Simulation summary

Task: estimate the HSE06 result for the $\mathrm{Ag_{Si}}$–$\mathrm{H_{i}}$ complex in diamond cubic silicon (charge +1, spin 1/2, about C1 symmetry, nucleus: Si with 4 Si at 2.35 to 2.36 Å, 3.74 Å from the atom with the most spin) (remark: the isotropic part lacks core polarization).
Answer: principal ²⁹Si hyperfine value (smallest in size) -11.6 MHz, principal ²⁹Si hyperfine value (middle in size) -12.1 MHz and principal ²⁹Si hyperfine value (largest in size) -25.1 MHz

Task: estimate the HSE06 result for a $\mathrm{Sn_{Si}}$ center in α-silicon nitride (Wyckoff position 6c, coordinated by 4 N at an average distance of 1.74 Å) (remark: a further charge may be stable).
Answer: highest stable charge 0.00 e and lowest stable charge -2 e

Q: What does HSE06 on r2SCAN geometries give for an O atom (bonded to 2 Ga and 1 Zn; 3.82 Å from the defect) at interstitial H (charge +1; as a hydroxyl; nearest metals Zn at 2.5 Å, In at 2.6 Å, Ga at 2.7 Å, In at 2.8 Å and Zn at 2.9 Å) in amorphous In-Ga-Zn oxide (In:Ga:Zn = 1:1:4) (remark: such values missed their lab check; a learned potential made the glass)?
A: The quadrupole coupling C_Q of ¹⁷O is -4.69 MHz.

Task: estimate the LAK with a full core hole on r2SCAN geometries result for an O atom (neighbours Ga at 1.88 Å (which has 4 O), Ga at 1.94 Å (5 O), In at 2.12 Å (5 O); 2.93 Å from the defect) at an O vacancy (charge 0; the missing O was bonded to 3 In and 1 Ga; nearest metals Ga at 1.6 Å, In at 1.9 Å, In at 2.4 Å, In at 2.5 Å and In at 3.7 Å) in a-InGaO (In:Ga = 3:1) (1 eV line broadening, absolute energy scale set by the measured peak of ZnO) (remark: not checked against measurements; a learned potential made the glass).
Answer: peak cross-section of the O K-edge absorption (1st of 5 peaks) 0.80 Mb, peak cross-section of the O K-edge absorption (2nd of 5 peaks) 0.74 Mb, peak cross-section of the O K-edge absorption (3rd of 5 peaks) 0.67 Mb, peak cross-section of the O K-edge absorption (4th of 5 peaks) 0.60 Mb and peak cross-section of the O K-edge absorption (5th of 5 peaks) 0.65 Mb

Q: What does PBEsol ΔSCF on r2SCAN+rVV10 geometries give for a Si atom (in CH3Cl2Si; bonded to C and 2 Cl, and to Cu of the surface) of reacted SiMeCl3 (split into CH3Cl2Si (on Cu) and Cl (on Cu)) on bare Cu(111) (coverage 1.14 per nm²) (remark: not checked against measurements; other products may be lower)?
A: The core-level Si 2p3/2 binding-energy shift (relative to Si bonded to C and 3 Cl in gaseous SiMeCl3, after adding the adsorbate-free surface's work function) is -3.21 eV.

Task: estimate the ωB97M-V//ωB97X-D3(BJ) result for the fragmentation [CoCl]⁺ → [Co]⁺ + Cl (gas phase) (remark: not checked against measurements; the double hybrid and the other functionals disagree).
Answer: dissociation energy at 0 K 2.66 eV

Q: What does RPBE give for bismuth segregated at the Cu(111)∥Ru(0001) coincidence interface (one solute atom per 0.72 nm², with Ru strained -2.7% and -2.7% to fit a 13:12 surface-cell match at 16.1° rotation) (remark: not checked against measurements; an idealized interface, with no sites tried inside the Ru)?
A: The segregation energy from a substitutional site in bulk Cu (negative if bound) (most stable site) is -0.48 eV.

Q: What does harmonic transition-state theory on optB88-vdW//rev-vdW-DF2 give for the reaction TiCpCl2* + AlH3Cl* → TiHCpCl2* + AlH2Cl* on Al-terminated γ-TiAl(110) (remark: the same calculation in rev-vdW-DF2 missed its lab check on barriers; a bond is so stretched that an adsorbate may be little more than its pieces; the barrier may be far too high, as the path may not begin at the reactant's lowest pose; further bonds break past the saddle)?
A: The log10 of the forward rate constant in s⁻¹ (200 °C, per site at unit coverages) is 8.7, the log10 of the forward rate constant in s⁻¹ (300 °C, per site at unit coverages) is 9.4, the log10 of the forward rate constant in s⁻¹ (400 °C, per site at unit coverages) is 9.9 and the log10 of the backward rate constant in s⁻¹ (300 °C, per site at unit coverages) is 9.3.

Task: estimate the r2SCAN+rVV10//rev-vdW-DF2 result for the reaction CH$_4$* → CH$_3$* + H* on Ir(111) precovered with 7.8 CH$_3$ per nm² (supercell area of 1.03 nm²) (remark: the same calculation in rev-vdW-DF2 missed its lab check on clean surfaces' barriers; the barrier may be too high, as the path starts above the reactants' lowest state).
Answer: activation barrier from the adsorbed reactant 1.58 eV, reverse activation barrier from the separately adsorbed products 0.70 eV, energy of the transition state relative to the gas-phase reactant 1.45 eV and energy of the transition state less that on the clean surface, both relative to the gas 1.14 eV

Q: What does scalar-relativistic r2SCAN give for an isolated system of one neutral nitrogen atom and one neutral bismuth atom (lowest state found, φ defined by V(r) = (Z_1Z_2e²/4πε_0r)φ(r)) (remark: not checked against measurements; lacks spin-orbit coupling, which matters here)?
A: The screening function (0.8 Å apart) is 0.0185, the screening function (0.9 Å apart) is 0.0131, the screening function (1 Å apart) is 0.00927, the screening function (1.1 Å apart) is 0.00639, the screening function (1.2 Å apart) is 0.00416 and the screening function (1.3 Å apart) is 0.00253.

Q: What does r2SCAN+rVV10 give for CdMe2 adsorbed on hydroxylated α-Al2O3(0001), with 15.3 bridging OH per nm² (non-dissociative adsorption, θ = 0.73 nm⁻²)?
A: The net Bader charge on the adsorbate is -0.01 e and the vacuum level shift on adsorption is 0.58 eV.

Q: What does r2SCAN+rVV10 give for a 2-atom W cluster on α-cristobalite SiO2(101) with 4.9 NH2 per nm² (lowest heaped or upright form) (remark: the surface is metastable, as it has a lower form)?
A: The shortest W-W distance within the cluster is 2.13 Å, the shortest distance to a surface N atom is 2.24 Å, the net Bader charge on the cluster is -0.03 e, the net Hirshfeld spin moment on the cluster is 0.2 μB and the adhesion energy against the free cluster frozen in this shape (positive if bound) is 1.92 eV.

Task: estimate the ωB97M-V/C-PCM//B3LYP-D4 with no outer waters and a literature proton hydration energy result for the aqueous equilibrium C3H12N2²⁺ ⇌ C3H11N2⁺ + H⁺ (ligand, in any protonation state: 1,3-diaminopropane) (remark: the same calculation in ωB97M-V/SMD missed its lab check).
Answer: pKa at 25 °C 2.5

Task: estimate the r²SCAN result for an O atom (bonded to 1 In, 1 Ga and 2 Zn; 3.51 Å from the defect) at interstitial H (charge +1; as a hydroxyl; nearest metals In at 2.6 Å, In at 2.6 Å, Ga at 2.8 Å, Zn at 3.1 Å and In at 3.1 Å) in amorphous InGaZnO4 of low density (5.53 g/cm³) (remark: not checked against measurements; a learned potential made the glass; includes a lasting rearrangement of the glass; without the cell's charged background, about 0.2 eV higher per unit of positive charge; with the core hole its sign may differ).
Answer: initial-state O 1s binding-energy shift (relative to its element's mean in the defect-free film) 0.49 eV and initial-state O 1s binding-energy shift (relative to the same atom without the defect) -0.02 eV

Task: estimate the r2SCAN-D4//ωB97X-D3(BJ) result for the gas-phase ion-pair formation e⁻ + AlMeEt → AlEt⁺ + CH3⁻ + e⁻ (remark: not checked against measurements).
Answer: thermochemical threshold energy at 0 K 9.43 eV

Task: estimate the r2SCAN+rVV10 result for pseudomorphic Zr on TiN(111), with a full layer of O in the places of the next N.
Answer: biaxial misfit strain (positive if stretched) (against its own hcp (0001)) -7.6 %